α-cristobalite SiO2 cut along the (101) plane and hydroxylated to 4.9 Q³ Si–OH groups per nm², etch step (*O)SiF2(CH3) + HF(g) + NH3(g) → *OH + NH3(g) + SiF3(CH3)(g) (HF breaking the last Si-O back bond, with NH3 as the proton's relay), supercell cross-section 1.63 nm²
functional: HSE06-D3(BJ)//r2SCAN+rVV10
remark: r2SCAN+rVV10 missed its lab check on barriers; a barrierless path may exist; a higher saddle may lie on the way; the saddle covers only a later part of the step
transition-state energy (relative to the separated reactants): -0.88 eV

P2O5-SiO2 glass with an atomic ratio Si:P of 8:1 (model composition Si32P4O74), reaction P=O + H2 → P(H)-OH of one molecule with one P=O bond, attack on P at one representative 1.45 Å double bond whose O is attached to 1 P, with P–O distances of 1.45, 1.57, 1.58 and 1.58 Å around the attacked atom
functional: r2SCAN+rVV10
remark: barely checked against measurements; the glass is a bond-switching model; probably about 0.2 eV too low, to judge by coupled cluster on molecules
transition-state energy (relative to the free gas and the empty glass): 2.11 eV
activation barrier (from the molecule's lowest state beside the bond): 2.23 eV

Nb2O5 (amorphous), reaction Nb-O + H2S → Nb-SH + H-O of one molecule with one Nb-O bond, single reaction site picked for a low TS: breaking bond 3.39 Å, first shell of attacked Nb 5 O, first shell of leaving O 2 Nb, angles to the bond at leaving atom 113° and 134°
functional: PBE0-D3(BJ) on r2SCAN+rVV10 geometries
remark: barely checked against measurements; a learned potential made the glass; other bonds change too; probably about 0.2 eV too low, to judge by coupled cluster on molecules; the search is unsure in glasses with a metal; the attacked bond doesn't fully break; a higher saddle may lie on the way; counted from a lower form of the glass
transition-state energy (relative to the free gas and the empty glass): -0.08 eV

Si(100)-(2×1), with one H on each dimer atom, etch step (*Si)SiCl3 + Cl(g) → *Si• + SiCl4(g) (Cl• breaking the last Si-Si back bond; once the site has reacted with 2 HCl), 1.18 nm² cell
functional: r2SCAN+rVV10
remark: this method missed its lab check on barriers; a barrierless path may exist; semilocal DFT tends to lower or remove radicals' barriers; the path was followed in a higher electronic state; without the halogen atom's spin-orbit coupling
transition-state energy (relative to the separated reactants): -0.05 eV

hydrogenated amorphous silicon, with 10% H (modelled as H12Si108), reaction Si-Si + H2S → Si-SH + H-Si of one molecule with one Si-Si bond, at one 2.35 Å bond picked for a low transition state, with the attacked Si bonded to 4 Si, and the leaving Si to 4 Si at angles of 99°, 104° and 119° to the bond
functional: r2SCAN+rVV10
remark: barely checked against measurements; a learned potential made the glass; some cells of the glass have a lower form; probably about 0.2 eV too low, to judge by coupled cluster on molecules; the highest of 2 saddles
transition-state energy (relative to the free gas and the empty glass): 0.43 eV

Si-rich a-SiN:H with 13 at.% H (Si52N56H16 model), reaction Si-N + HBr → Si-Br + H-N of one molecule with one Si-N bond, at one 1.74 Å bond picked for a low transition state and for a low product, with the attacked Si bonded to 2 N and 2 Si, and the leaving N to 1 H and 2 Si at angles of 113° and 138° to the bond
functional: r2SCAN+rVV10
remark: barely checked against measurements; the glass is a bond-switching model; probably about 0.2 eV too low, to judge by coupled cluster on molecules; the attacked bond doesn't fully break
transition-state energy (relative to the free gas and the empty glass): -0.08 eV
activation barrier (from the molecule's lowest state beside the bond): 0.25 eV

NH2/NH-terminated a-Si3N4 (4.3 NH2 nm⁻², 4.3 NH nm⁻²), etch step (*N)3SiF + HCl(g) → (*N)2SiClF + *NH (HCl breaking the Si-N back bond), cleavage of the 1.74 Å bond of the Si initially coordinated by F at 1.61 Å and N at 1.74, 1.74 and 1.75 Å, cell area 1.16 nm²
functional: RPBE//r2SCAN+rVV10
remark: r2SCAN+rVV10 missed its lab check on barriers; a higher saddle may lie on the way; its edge-sharing tetrahedra may be unusually reactive; one patch of a glass that a learned potential made; one site of one small amorphous model; the saddle covers only a later part of the step; the surface is metastable, as it has a lower form
transition-state energy (relative to the separated reactants): 1.78 eV

borophosphosilicate glass with three B and two P to 14 Si (modelled as Si28B6P4O75), reaction Si-O + HBr → Si-Br + H-O of one molecule with one Si-O bond, at one 1.63 Å bond picked as typical, with the attacked Si bonded to 4 O, and the leaving O to 2 Si at an angle of 141° to the bond
functional: r2SCAN on r2SCAN+rVV10 geometries
remark: barely checked against measurements; the glass is a bond-switching model; probably about 0.2 eV too low, to judge by coupled cluster on molecules
transition-state energy (relative to the free gas and the empty glass): 2.09 eV
activation barrier (from the molecule's lowest state beside the bond): 1.84 eV

Ta3N5 (amorphous), reaction Ta-N + H2 → Ta-H + H-N of one molecule with one Ta-N bond, single site chosen for a low-energy TS and product: bond length 2.2 Å, Ta under attack bound to 6 N, departing N bound to 3 Ta with angles of 94° and 172° to that bond
functional: r2SCAN+rVV10
remark: barely checked against measurements; a learned potential made the glass; probably about 0.2 eV too low, to judge by coupled cluster on molecules; the search is unsure in glasses with a metal; the attacked bond doesn't fully break
transition-state energy (relative to the free gas and the empty glass): 0.71 eV
activation barrier (from the molecule's lowest state beside the bond): 0.24 eV

x = 1.75 composition of a-SiOₓ modeled by Si40O70, reaction Si-O + H2 → Si-H + H-O of one molecule with one Si-O bond, single site chosen for a low-energy product: bond length 1.63 Å, Si under attack with 4 O neighbors, departing O with 2 Si neighbors and a bond angle of 139°
functional: r2SCAN+rVV10
remark: barely checked against measurements; the glass is a bond-switching model; probably about 0.2 eV too low, to judge by coupled cluster on molecules
transition-state energy (relative to the free gas and the empty glass): 2.28 eV
activation barrier (from the molecule's lowest state beside the bond): 2.38 eV

amorphous SiOCN with 11% H (modelled as Si40O40N18C10H14), reaction Si-C + HBr → Si-Br + H-C of one molecule with one Si-C bond, at one 2.03 Å bond picked for a low transition state, with the attacked Si bonded to 1 O, 1 N and 2 C, and the leaving C to 4 Si at angles of 99°, 115° and 116° to the bond
functional: PBE0-D3(BJ) on r2SCAN+rVV10 geometries
remark: barely checked against measurements; the glass is a bond-switching model; probably about 0.2 eV too low, to judge by coupled cluster on molecules; the highest of 2 saddles
transition-state energy (relative to the free gas and the empty glass): 0.75 eV
activation barrier (from the molecule's lowest state beside the bond): 1.36 eV

amorphous Zr2Al2O7, reaction Zr-O + H2 → Zr-H + H-O of one molecule with one Zr-O bond, at one 2.21 Å bond picked as typical, with the attacked Zr bonded to 7 O, and the leaving O to 2 Al and 1 Zr at angles of 97° and 139° to the bond
functional: r2SCAN+rVV10
remark: barely checked against measurements; a learned potential made the glass; probably about 0.2 eV too low, to judge by coupled cluster on molecules; the search is unsure in glasses with a metal; the attacked bond doesn't fully break; a higher saddle may lie on the way
transition-state energy (relative to the free gas and the empty glass): 2.42 eV

Al3O3N (amorphous), reaction Al-N + NH3 → Al-NH2 + H-N of one molecule with one Al-N bond, search over bonds of this kind, lowest result
functional: rev-vdW-DF2 on r2SCAN+rVV10 geometries
remark: barely checked against measurements; a learned potential made the glass; probably about 0.2 eV too low, to judge by coupled cluster on molecules; the search is unsure in glasses with a metal; the molecule may have easier ways to react
transition-state energy (relative to the free gas and the empty glass): 1.35 eV

porous OSG (SiCOH) with CH3/Si = 2/3 (Si27C18O45H54 cell), reaction Si-CH3 + HBr → Si-Br + CH4 of one molecule with one Si-CH3 bond, for one 1.84 Å Si–C bond selected for low transition-state energy, attacked Si coordinated by 3 O and 1 C, leaving C by 3 H and 1 Si, at 111°, 111° and 111° to the breaking bond
functional: rev-vdW-DF2 on r2SCAN+rVV10 geometries
remark: barely checked against measurements; the glass is a bond-switching model; probably about 0.2 eV too low, to judge by coupled cluster on molecules
transition-state energy (relative to the free gas and the empty glass): 1.31 eV
activation barrier (from the molecule's lowest state beside the bond): 1.71 eV

amorphous Na2Si2O5, reaction Na-O + H2 → Na-H + H-O of one molecule with one Na-O bond, mean over 2 typical bonds
functional: r2SCAN+rVV10
remark: barely checked against measurements; a learned potential made the glass; probably about 0.2 eV too low, to judge by coupled cluster on molecules; the search is unsure in glasses with a metal; many such bonds gave no path; at some sites the attacked bond doesn't fully break; at some sites it includes a lasting rearrangement of the glass
transition-state energy (relative to the free gas and the empty glass): 1.68 eV

TiO2 (amorphous), reaction Ti-O + HCl → Ti-Cl + H-O of one molecule with one Ti-O bond, single reaction site picked for a low TS: breaking bond 1.92 Å, first shell of attacked Ti 5 O, first shell of leaving O 3 Ti, angles to the bond at leaving atom 101° and 131°
functional: r2SCAN on r2SCAN+rVV10 geometries
remark: barely checked against measurements; a learned potential made the glass; probably about 0.2 eV too low, to judge by coupled cluster on molecules; the search is unsure in glasses with a metal; the attacked bond doesn't fully break
transition-state energy (relative to the free gas and the empty glass): 0.69 eV

a-BN with sp² hybridization, reaction B-N + H2S → B-SH + H-N of one molecule with one B-N bond, search over bonds of this kind, lowest result
functional: r2SCAN on r2SCAN+rVV10 geometries
remark: barely checked against measurements; the glass is a bond-switching model; probably about 0.2 eV too low, to judge by coupled cluster on molecules
transition-state energy (relative to the free gas and the empty glass): 0.53 eV

amorphous Y2Si2O7, reaction Si-O + NH3 → Si-NH2 + H-O of one molecule with one Si-O bond, at one 1.61 Å bond picked for a low transition state, with the attacked Si bonded to 4 O, and the leaving O to 1 Si and 2 Y at angles of 120° and 130° to the bond
functional: r2SCAN+rVV10
remark: barely checked against measurements; a learned potential made the glass; other bonds change too; probably about 0.2 eV too low, to judge by coupled cluster on molecules; the search is unsure in glasses with a metal; the attacked bond doesn't fully break; a higher saddle may lie on the way
transition-state energy (relative to the free gas and the empty glass): 0.65 eV

La2Hf2O7 (amorphous), reaction Hf-O + NH3 → Hf-NH2 + H-O of one molecule with one Hf-O bond, at one 2.03 Å bond of the attacked HfO6 unit, selected for low transition-state energy, the leaving O bound to 1 Hf and 3 La at 87°, 95° and 96° from the bond
functional: PBE0-D3(BJ) on r2SCAN+rVV10 geometries
remark: barely checked against measurements; a learned potential made the glass; other bonds change too; probably about 0.2 eV too low, to judge by coupled cluster on molecules; the search is unsure in glasses with a metal; the attacked bond doesn't fully break; a higher saddle may lie on the way
transition-state energy (relative to the free gas and the empty glass): 0.60 eV

ZrSiO4 (amorphous), reaction Zr-O + NH3 → Zr-NH2 + H-O of one molecule with one Zr-O bond, single 1.98 Å bond picked for low TS energy, attacked Zr 6-fold coordinated by O, leaving O 2-fold coordinated by Zr, bond angle at that O 103°
functional: r2SCAN on r2SCAN+rVV10 geometries
remark: barely checked against measurements; a learned potential made the glass; other bonds change too; probably about 0.2 eV too low, to judge by coupled cluster on molecules; the search is unsure in glasses with a metal; the attacked bond doesn't fully break
transition-state energy (relative to the free gas and the empty glass): 0.34 eV
activation barrier (from the molecule's lowest state beside the bond): 1.29 eV

Si4O5N2 (amorphous), reaction Si-N + HBr → Si-Br + H-N of one molecule with one Si-N bond, single 1.62 Å bond picked for low TS energy, attacked Si 4-fold coordinated by N, leaving N 2-fold coordinated by Si, bond angle at that N 142°
functional: r2SCAN+rVV10
remark: barely checked against measurements; a learned potential made the glass; probably about 0.2 eV too low, to judge by coupled cluster on molecules; the highest of 2 saddles; the attacked bond doesn't fully break
transition-state energy (relative to the free gas and the empty glass): -0.22 eV
activation barrier (from the molecule's lowest state beside the bond): 0.22 eV

Hf2Si2O5N2 (amorphous), reaction Si-O + H2 → Si-H + H-O of one molecule with one Si-O bond, single site chosen for low TS energy: bond length 1.64 Å, attacked Si bound to 3 O and 1 N, leaving O bound to 1 Si and 2 Hf at 90° and 138° to the reacting bond
functional: PBE0-D3(BJ) on r2SCAN+rVV10 geometries
remark: barely checked against measurements; a learned potential made the glass; other bonds change too; probably about 0.2 eV too low, to judge by coupled cluster on molecules; the search is unsure in glasses with a metal; the attacked bond doesn't fully break
transition-state energy (relative to the free gas and the empty glass): 1.39 eV
activation barrier (from the molecule's lowest state beside the bond): 1.43 eV

hydroxylated monoclinic ZrO2(-111) with 2.3 terminal OH, 2.3 bridging OH and 2.3 H2O per nm², reaction O-H* + InMe3 → O-InMe2* + CH4 (first ligand exchange), periodic surface cell, 1.33 nm²
functional: rev-vdW-DF2//r2SCAN+rVV10
remark: r2SCAN+rVV10 missed its lab check on barriers
transition-state energy (relative to the separated reactants): -0.24 eV
reverse barrier (from the adsorbed products): 1.89 eV

hydroxylated β-Ga2O3(010), with 5.8 terminal OH and 5.8 bridging OH per nm², reaction O-H* + Sn(OMe)4 → O-Sn(OMe)3* + MeOH (first ligand exchange), 1.37 nm² cell
functional: RPBE//r2SCAN+rVV10
remark: r2SCAN+rVV10 missed its lab check on barriers; a higher saddle may lie on the way
transition-state energy (relative to the separated reactants): -0.07 eV
reverse barrier (from the adsorbed products): 0.05 eV

Si2N2O (amorphous), reaction Si-N + HCl → Si-Cl + H-N of one molecule with one Si-N bond, one site selected as typical, initial bond length 1.76 Å, attacked Si linked to 1 O and 3 N, leaving-group N to 3 Si at 134° and 139° to the bond being broken
functional: r2SCAN on r2SCAN+rVV10 geometries
remark: barely checked against measurements; a learned potential made the glass; probably about 0.2 eV too low, to judge by coupled cluster on molecules
transition-state energy (relative to the free gas and the empty glass): 3.28 eV
activation barrier (from the molecule's lowest state beside the bond): 0.60 eV

CaMgSi2O6 (amorphous), reaction Ca-O + NH3 → Ca-NH2 + H-O of one molecule with one Ca-O bond, one representative 2.44 Å Ca–O bond, attacked Ca bonded to 5 O, leaving O bonded to 1 Si, 1 Mg and 2 Ca at 90°, 95° and 123° to the bond
functional: r2SCAN on r2SCAN+rVV10 geometries
remark: barely checked against measurements; a learned potential made the glass; other bonds change too; probably about 0.2 eV too low, to judge by coupled cluster on molecules; the search is unsure in glasses with a metal; a higher saddle may lie on the way
transition-state energy (relative to the free gas and the empty glass): 2.44 eV
activation barrier (from the molecule's lowest state beside the bond): 1.87 eV

GeO2 (amorphous), reaction Ge-O + CH3OH → Ge-OCH3 + H-O of one molecule with one Ge-O bond, search over bonds of this kind, lowest result
functional: PBE0-D3(BJ) on r2SCAN+rVV10 geometries
remark: barely checked against measurements; a learned potential made the glass; probably about 0.2 eV too low, to judge by coupled cluster on molecules; the attacked bond doesn't fully break
transition-state energy (relative to the free gas and the empty glass): -0.07 eV

amorphous SiO2 containing one OH for every six silicon atoms (simulated as Si36O75H6), reaction Si-OH + CH3OH → Si-OCH3 + H2O of one molecule with one Si-OH bond, one representative site: d(Si–O) = 1.61 Å, ∠Si–O–H = 127°, attacked Si neighbors 4 O, leaving O neighbors 1 H + 1 Si
functional: r2SCAN on r2SCAN+rVV10 geometries
remark: barely checked against measurements; the glass is a bond-switching model; probably about 0.2 eV too low, to judge by coupled cluster on molecules; the highest of 2 saddles; a higher saddle may lie on the way
transition-state energy (relative to the free gas and the empty glass): 1.38 eV
activation barrier (from the molecule's lowest state beside the bond): 1.56 eV

GeSe2 (amorphous), reaction Se-Se + H2S → Se-SH + H-Se of one molecule with one Se-Se bond, d(Se–Se) = 2.34 Å, site selected for a low-lying TS, attacked Se (1 Se + 1 Ge), leaving Se (1 Se + 1 Ge, at 102° to the bond)
functional: rev-vdW-DF2 on r2SCAN+rVV10 geometries
remark: barely checked against measurements; a learned potential made the glass; other bonds change too; probably about 0.2 eV too low, to judge by coupled cluster on molecules
transition-state energy (relative to the free gas and the empty glass): 1.09 eV
activation barrier (from the molecule's lowest state beside the bond): 1.36 eV

WO3 (amorphous), reaction W-O + HCl → W-Cl + H-O of one molecule with one W-O bond, at one 1.7 Å bond picked for a low transition state, with the attacked W bonded to 5 O, and the leaving O to 1 W
functional: r2SCAN+rVV10
remark: barely checked against measurements; a learned potential made the glass; other bonds change too; its cells are open ones, with large voids; probably about 0.2 eV too low, to judge by coupled cluster on molecules; the search is unsure in glasses with a metal; the attacked bond doesn't fully break
transition-state energy (relative to the free gas and the empty glass): -0.22 eV
activation barrier (from the molecule's lowest state beside the bond): 0.20 eV

organosilicate glass (SiCOH) with one methyl group to three Si (modelled as Si30C10O55H30), reaction Si-O + CH3OH → Si-OCH3 + H-O of one molecule with one Si-O bond, lowest found in a search over such bonds
functional: rev-vdW-DF2 on r2SCAN+rVV10 geometries
remark: barely checked against measurements; the glass is a bond-switching model; probably about 0.2 eV too low, to judge by coupled cluster on molecules
transition-state energy (relative to the free gas and the empty glass): 0.28 eV

As2Se3 (amorphous), reaction Se-Se + HF → Se-F + H-Se of one molecule with one Se-Se bond, bond length 2.37 Å at one typical site, Se under attack bonded to 1 Se and 1 As, leaving Se to 1 Se and 1 As, inclined 90° to the bond
functional: PBE0-D3(BJ) on r2SCAN+rVV10 geometries
remark: barely checked against measurements; a learned potential made the glass; other bonds change too; probably about 0.2 eV too low, to judge by coupled cluster on molecules
transition-state energy (relative to the free gas and the empty glass): 1.95 eV
activation barrier (from the molecule's lowest state beside the bond): 2.20 eV